Calculated properties

When monoclinic yttrium orthoniobate (-2.25% biaxial strain parallel to (010)) is calculated with CHGNet 0.3.0 (machine-learned potential), the strain energy is 10.94 meV per atom and the ⟨σ∥⟩ (tension positive) is -6.166 GPa.